Computed values

| Compound | Case | Theory | Remark | Passivation reaction energy (negative if exothermic) exchanging atoms with Si and α-Ga (Fermi level at mid-gap of GaN) [eV] |
|---|---|---|---|---|
| Ga dangling bond (backed by three N) with Si in place of the Ga near the interface of HfO2 on GaN(0001) | 0.7 Å into the GaN from interface 1, the Ga face, (0001), of GaN against HfO2 | HISS | one site in one model; a hybrid's energy for a metal is a doubtful reference; not checked against measurements | -0.35 |